Computed values

formula & symmetry & functional & remark & highest optical phonon frequency at Γ [cm⁻¹] \\
\hline
CaCdCu₄O₆ & No. 11 & DFT-PBEsol & without LO-TO splitting & 609 \\
Mg₃SnPb₂As₃Sb₃ & No. 8 & DFT-PBEsol & without LO-TO splitting & 295 \\